DFT results

1. a 6-atom Ti cluster on bare cubic TaN(100), distorted, lowest form found, unreacted with the surface: RPBE (remark: the same calculation in r2SCAN+rVV10 missed its lab check; the intact adatom is only metastable; a larger cell may hold a lower, longer shape; rests on an intact structure that is metastable against reacting with the surface; a soft, vacancy-free slab, unlike the real crystal) Eb/n relative to isolated adatoms (positive = attractive) 0.74 eV
2. adsorbed rhenium cluster of 3 atoms on clean RuO2(110), minimum-energy geometry found, adsorbate–surface reaction allowed: PBEsol (remark: the same calculation in r2SCAN+rVV10 missed its lab check; it reacts with the surface, and a lower structure may well be missing; the slab's magnetism may be an artefact) Eb/n relative to isolated adatoms (positive = attractive) 0.24 eV, E/atom above the bulk metal 0.69 eV, Eb = (E_slab + n E_atom − E_cluster/slab)/n 8.10 eV